First-principles data

crystal; symmetry; functional; result; observed
zirconium tin nitride (Zr₃SnN); Cmcm; PET-OMAD-S (machine-learned potential); "shear modulus (VRH average) 64.26 GPa; VRH Young's modulus 165.8 GPa; isotropic Poisson ratio (VRH) 0.290; isotropic aggregate VP 5.368 km/s; aggregate shear-wave velocity VS 2.917 km/s; elastic-constant Debye temperature TD 370.6 K"; -
CaZnPH; R3̄m; PET-OMAD-S (machine-learned potential); "shear modulus (VRH average) 49.02 GPa; VRH Young's modulus 116.8 GPa; elastic stiffness coefficient c11 142.2 GPa; elastic stiffness coefficient c12 39.14 GPa; elastic stiffness coefficient c13 24.49 GPa; elastic stiffness coefficient c33 112.2 GPa"; -
Ca3Ga2O6; I4/mmm; SevenNet-0 (machine-learned potential); "shear modulus (VRH average) 35.24 GPa; VRH Young's modulus 96.64 GPa; elastic stiffness coefficient c11 159.8 GPa; elastic stiffness coefficient c12 153.3 GPa; elastic stiffness coefficient c13 66.88 GPa; elastic stiffness coefficient c33 232.7 GPa"; -
RbK3Na2Li2Te4; Fmm2; PET-OMat-S (machine-learned potential); "shear modulus (VRH average) 9.46 GPa; VRH Young's modulus 24.02 GPa; frequency of the highest optical mode at Γ in the computed cell 255.8 cm⁻¹; K₂NaLiTe₂–Rb₂NaLiTe₂ mixing energy (P4̄m2 endmembers as reference) 2.111 meV atom⁻¹; isotropic Poisson ratio (VRH) 0.270; isotropic aggregate VP 3.091 km/s"; -
Nb-Mo compound Nb₂Mo₃; C2/m; PET-OMat-S (machine-learned potential); "shear modulus (VRH average) 72.22 GPa; VRH Young's modulus 195.2 GPa; isotropic Poisson ratio (VRH) 0.351; isotropic aggregate VP 5.783 km/s; aggregate shear-wave velocity VS 2.769 km/s; elastic-constant Debye temperature TD 362.7 K"; Nb0.4Mo0.6 (alloy, bcc, Im-3m): Debye temperature = 429 K (calorimetric)
FeSeS; P21/c; PBEsol; "shear modulus (VRH average) 118.5 GPa; VRH Young's modulus 282.8 GPa; isotropic Poisson ratio (VRH) 0.193; isotropic aggregate VP 6.973 km/s; aggregate shear-wave velocity VS 4.301 km/s"; -
tin silicide (Sn₇Si₅); Cm; r2SCAN; "shear modulus (VRH average) 28.39 GPa; VRH Young's modulus 71.69 GPa; frequency of the highest optical mode at Γ in the computed cell 411.8 cm⁻¹; ΔE_mix vs. Cmcm Si and Cmcm Sn 126.9 meV atom⁻¹; isotropic Poisson ratio (VRH) 0.262; Vickers hardness predicted by an empirical model 4.287 GPa"; -
Zr-Pd-In compound Zr₃Pd₂In; P4/mmm; MACE-MPA-0 (machine-learned potential); "shear modulus (VRH average) 30.56 GPa; VRH Young's modulus 84.00 GPa; elastic stiffness coefficient c11 136.0 GPa; elastic stiffness coefficient c12 82.63 GPa; elastic stiffness coefficient c13 108.3 GPa; elastic stiffness coefficient c33 153.0 GPa"; -
Y2Sc6Sb7As; Imm2; SevenNet-l3i5 (machine-learned potential); "shear modulus (VRH average) 25.62 GPa; VRH Young's modulus 67.54 GPa; frequency of the highest optical mode at Γ in the computed cell 207.7 cm⁻¹; YSc₃Sb₄–YSc₃As₄ mixing energy (Cmmm endmembers as reference) 10.49 meV atom⁻¹; isotropic Poisson ratio (VRH) 0.318; isotropic aggregate VP 4.192 km/s"; -
CaCo2SiP; I4mm; MACE-MPA-0 (machine-learned potential); "shear modulus (VRH average) 63.66 GPa; VRH Young's modulus 153.7 GPa; elastic stiffness coefficient c11 209.2 GPa; elastic stiffness coefficient c12 56.78 GPa; elastic stiffness coefficient c13 55.24 GPa; elastic stiffness coefficient c33 93.72 GPa"; -
BaGe2Sb2; C2/m; SevenNet-0 (machine-learned potential); "shear modulus (VRH average) 9.16 GPa; VRH Young's modulus 24.74 GPa; isotropic Poisson ratio (VRH) 0.351; isotropic aggregate VP 2.688 km/s; aggregate shear-wave velocity VS 1.290 km/s; elastic-constant Debye temperature TD 136.4 K"; -
ordered InCuHfSe₀.₅S₂.₅; Pm; PET-OMat-S (machine-learned potential); "shear modulus (VRH average) 19.83 GPa; VRH Young's modulus 50.61 GPa; frequency of the highest optical mode at Γ in the computed cell 317.6 cm⁻¹; InCuHfSe₃–InCuHfS₃ mixing energy (P21/m endmembers as reference) 7.696 meV atom⁻¹; isotropic Poisson ratio (VRH) 0.276; isotropic aggregate VP 3.330 km/s"; -